ZrRhGa (Pnma)
functional: r²SCAN+SOC
formation energy from the elements: -0.88 eV atom⁻¹

orthorhombic AlNi2Mg2 (Immm, orthorhombic)
functional: BEEF-vdW
formation energy from the elements: -0.31 eV atom⁻¹

hexagonal TaLuN2 (P6_3/mmc, hexagonal)
functional: DFT (r2SCAN)
formation energy from the elements: -1.74 eV atom⁻¹

rhombohedral SnGa4Se8 (R3m, rhombohedral)
functional: PET-MAD-S 1.6 (machine-learned potential)
formation energy from the elements: -0.52 eV atom⁻¹

triclinic Zn5Te2SSe2 (P1, triclinic), P1 site ordering, fraction of unlike pairs = 61%
functional: DFT (r2SCAN)
formation energy from the elements: -0.74 eV atom⁻¹

cubic Cu7Cr (Fm-3m, cubic)
functional: r²SCAN+rVV10
formation energy from the elements: 0.09 eV atom⁻¹

tetragonal NiRuTiHf (P4mm, tetragonal)
functional: PET-OMat-S (machine-learned potential)
formation energy from the elements: -0.54 eV atom⁻¹

orthorhombic PtCuO3 (Cmmm, orthorhombic)
functional: WC
remark: doubtful: it includes the strain energy of another functional's geometry
formation energy from the elements: -0.62 eV atom⁻¹